Task: estimate the r2SCAN-D4//ωB97X-D3(BJ) result for the appearance of F⁺ from gaseous BF(OH) under electron impact (co-products: B(OH) + 2 e⁻) (remark: not checked against measurements).
Answer: thermochemical threshold energy at 0 K 22.96 eV

Q: What does ωB97M-V//ωB97X-D3(BJ) give for the appearance of I⁺ from gaseous TaI₃ under electron impact (co-products: TaI₂ + 2 e⁻) (remark: not checked against measurements; includes a large, rough spin-orbit shift; a ground state's spin is unsure)?
A: The thermochemical threshold energy at 0 K is 13.63 eV.

Task: estimate the r2SCAN-D4//ωB97X-D3(BJ) result for the gas-phase ion-pair formation e⁻ + HfCp(OH) → HfCp⁺ + OH⁻ + e⁻ (remark: not checked against measurements; a ground state's spin is unsure).
Answer: thermochemical threshold energy at 0 K 9.99 eV

Q: What does PBE0-D3(BJ)//ωB97X-D3(BJ) give for the gas-phase dissociative electron attachment e⁻ + Fe(acac)2 → Fe(acac)⁻ + acac (acac: acetylacetonato) (remark: not checked against measurements)?
A: The thermochemical threshold energy at 0 K is 4.30 eV.

Task: estimate the PBE0-D3(BJ)//ωB97X-D3(BJ) result for the gas-phase dissociative ionization e⁻ + SiCl3(NMe2) → SiCl2(NMe2)⁺ + Cl + 2 e⁻ (remark: not checked against measurements).
Answer: thermochemical threshold energy at 0 K 11.34 eV

Q: What does r2SCAN-D4//ωB97X-D3(BJ) give for the gas-phase dissociative electron attachment e⁻ + nPrCHO → CH3CH2CHCHO + H⁻ (parent molecule: butanal) (remark: not checked against measurements)?
A: The thermochemical threshold energy at 0 K is 2.87 eV.

Task: estimate the r2SCAN-D4//ωB97X-D3(BJ) result for the gas-phase dissociative ionization e⁻ + dmbd → CH3CCH2⁺ + CH3CCH2 + 2 e⁻ (parent molecule: 2,3-dimethyl-1,3-butadiene).
Answer: thermochemical threshold energy at 0 K 11.76 eV

Task: estimate the ωB97M-V//ωB97X-D3(BJ) result for the fragmentation of an isolated IrF(CO)₃ molecule into IrF(CO)₂⁻ and CO upon electron attachment (remark: not checked against measurements).
Answer: thermochemical threshold energy at 0 K -0.39 eV

Task: estimate the ωB97M-V//ωB97X-D3(BJ) result for electron-impact cracking of LaCl₂I gas to LaClI⁺ + Cl + 2e⁻ (remark: not checked against measurements).
Answer: thermochemical threshold energy at 0 K 11.29 eV

Q: What does PBE0-D3(BJ)//ωB97X-D3(BJ) give for the fragmentation of an isolated CoF₂(OH) molecule into CoF₂⁻ and OH upon electron attachment (remark: not checked against measurements)?
A: The thermochemical threshold energy at 0 K is 0.29 eV.

Q: What does PBE0-D3(BJ)//ωB97X-D3(BJ) give for the gas-phase dissociative ionization e⁻ + ZnEt(CF3) → ZnEt + CF3⁺ + 2 e⁻ (remark: not checked against measurements)?
A: The thermochemical threshold energy at 0 K is 12.05 eV.

Task: estimate the r2SCAN-D4//ωB97X-D3(BJ) result for the gas-phase dissociative ionization e⁻ + SiMe2Ph → SiMe2⁺ + Ph + 2 e⁻ (remark: not checked against measurements).
Answer: thermochemical threshold energy at 0 K 10.77 eV